First-principles data

Nb2ScSi2 [P4/mbm, No. 127] | r²SCAN | shear modulus: 122 GPa | Young's modulus: 294 GPa | Poisson ratio: 0.20 | density: 5.80 g/cm³ | hydrostatic bulk modulus: 165 GPa | universal anisotropy index: 0.07
C14H24Si2 [C2/m, No. 12] | r2SCAN+rVV10 | hole mass (along c): 1.4 m_e | hole mass (normal to the bc plane): 8.5 m_e
Ir5Hf2Si3 [Cmc21, No. 36] | r²SCAN | electrons per atom (filled shells, Hf 5d): 3.1 | band centre from the Fermi level (filled shells, Hf 5d): -3.64 eV | electrons per atom (filled shells, Ir 5d): 8.0 | band centre from the Fermi level (filled shells, Ir 5d): -3.90 eV | electrons per atom (filled shells, Si 3p): 2.8 | band centre from the Fermi level (filled shells, Si 3p): -5.31 eV
Ce3TlK4Se8 [R-3m, No. 166] | r2SCAN+rVV10 | magnetisation: 0.055 T | spin polarisation at Fermi level: 86 %
Ga3Zn2Ba2 [C2/m, No. 12] | r²SCAN | nearest neighbours (Zn–Ga): 2.55 Å | nearest neighbours (Ga–Ga): 2.58 Å | nearest neighbours (Ba–Ga): 3.38 Å
Ga2Ir2SrB [P4/mmm, No. 123] | r²SCAN | interband ε2 (3 eV): 13 | interband ε2 (5 eV): 9.5
CoCdP2O7 [P1, No. 1] | r2SCAN+U | Neel temperature: 5.2 K | mean field temperature: 8.0 K | Curie Weiss temperature: -7.9 K | magnon bandwidth: 1.4 meV | fastest magnon speed: 1.1 km/s | slowest magnon speed: 0.20 km/s
RuNi3Ca2Si4 [P-4m2, No. 115] | r²SCAN | permittivity at 633 nm (ε1): -6.8 | permittivity at 633 nm (ε2): 17
SnZnTi4 [Pmmn, No. 59] | r²SCAN | net moment: 0.00 μB/atom
VCrAl [I4mm] | r²SCAN | elastic constant (C11): 225 GPa | elastic constant (C12): 60.7 GPa | elastic constant (C13): 70.0 GPa | elastic constant (C33): 230 GPa | elastic constant (C44): 120 GPa | elastic constant (C66): 127 GPa
Co4Na10O9 [P-1, No. 2] | r2SCAN+U | net moment: 0.00 μB/atom
AlZnSc [P-6m2, No. 187] | r²SCAN | interband ε2 (3 eV): 11 | interband ε2 (5 eV): 12
RuBaN3 [Cmcm, No. 63] | r²SCAN | unscreened plasma energy of free electrons: 3.11 eV | least unscreened plasma energy over polarisations: 1.02 eV | plasmonic quality −ε1/ε2 at 633 nm: 0.19 | sunlight absorbed by an opaque piece: 49 % | daylight through a 10 nm film: 38 % | width of hyperbolic range: 0.50 eV
Sn3Ag2Ca3 [Cmcm, No. 63] | r²SCAN | permittivity at 633 nm (ε1): 5.2 | permittivity at 633 nm (ε2): 20
KSi [P-43n, No. 218] | r²SCAN | energy of formation: -0.14 eV/atom
CaLa2HfO6 [P21/c] | HSE06 | calculated least direct gap: 6.43 eV | calculated band gap with spin-orbit coupling: 6.36 eV | calculated least direct gap with spin-orbit coupling: 6.42 eV
Ru6MoW [P-6m2, No. 187] | r²SCAN | states at the Fermi level per eV per atom of its element (W 5d): 0.58 | states at the Fermi level per eV per atom of its element (Mo 4d): 0.66 | states at the Fermi level per eV per atom of its element (Ru 4d): 0.98
In8Ag4Sr [I4/mmm, No. 139] | r²SCAN (remark: metallic, and in good metals electrons carry most of the heat) | electronic thermal conductivity by Wiedemann Franz at 300 K: 31 W/(m K) | bulk over shear modulus: 3.21 | longitudinal sound speed: 3.20 km/s | transverse sound speed: 1.50 km/s | mean sound speed: 1.69 km/s | Debye temperature: 177 K | minimum lattice thermal conductivity: 0.43 W/(m K)
CaBa14Na7N6 [R-3c, No. 167] | r2SCAN+rVV10 | nearest neighbours (Ba–N): 2.46 Å | nearest neighbours (Ca–N): 2.54 Å | nearest neighbours (Na–Na): 3.48 Å
C12H22Br2 [C2/c] | r2SCAN+rVV10 | shear modulus: 7.6 GPa | Young's modulus: 18.9 GPa | Poisson ratio: 0.25 | density: 1.76 g/cm³ | hydrostatic bulk modulus: 12.3 GPa | universal anisotropy index: 0.43
Na3ErP2O8 [C2/m, No. 12] | r²SCAN | nearest neighbours (P–O): 1.51 Å | nearest neighbours (Er–O): 2.22 Å | nearest neighbours (Na–O): 2.27 Å
CuRh2Sc4 [R-3m, No. 166] | r²SCAN | absorption of a small sphere in water (400 to 700 nm): 19 μm²/μm³ | absorption of a small sphere in water (700 to 1350 nm): 6.2 μm²/μm³
PuAgLi2Br8 [P-1, No. 2] | r2SCAN+U | energy above hull: 49 meV/atom | density: 4.57 g/cm³
BiSr3N [P63/mmc, No. 194] | r2SCAN+rVV10 | electron mass (in the ab plane): 0.16 m_e | electron mass (along c): 0.083 m_e
Ba3CdU2S9 [P-3m1] | r2SCAN+rVV10 | sizes of spin moments (with spin-orbit coupling, U): 1.05 μB
Ga2Rb2Sb2Se [C2/m, No. 12] | r2SCAN+rVV10 | hole mass (along b): 0.14 m_e | hole mass (at 8° from a): 2.1 m_e | hole mass (at 8° from the normal to the ab plane): 5.5 m_e
SrPt2GaGe [P4/nmm] | r²SCAN | quadrupole coupling size (Ga): 10.3 MHz | highest NQR line (Ga): 5.16 MHz | field gradient Vzz (Ge): -1.66 ×10²¹ V/m² | field gradient's asymmetry (Ge): 0.00 | quadrupole coupling size (Ge): 7.85 MHz | highest NQR line (Ge): 1.31 MHz
Al3GaIrSr [Pmma, No. 51] | r²SCAN | quadrupole coupling size (Ga): 5.03 MHz | highest NQR line (Ga): 2.65 MHz
LaRhSn [P-62m] | r²SCAN | mean Bader basin volume (La): 21.6 Å³ | mean Bader basin volume (Rh): 23.6 Å³ | mean Bader basin volume (Sn): 23.9 Å³
Bi4Mg5Sr [P-3m1, No. 164] | r2SCAN+rVV10 | distance to the next valence band: 0.07 eV
SnSc4Ge2 [I-42d, No. 122] | r²SCAN | resistivity times mean free path along worst axis: 213 ×10⁻¹⁶ Ω m²
Mo6InSe8 Chevrel phase | r²SCAN | shear modulus: 16.0 GPa | Young's modulus: 42.0 GPa | Poisson ratio: 0.31 | density: 6.74 g/cm³ | hydrostatic bulk modulus: 37.5 GPa | universal anisotropy index: 3.1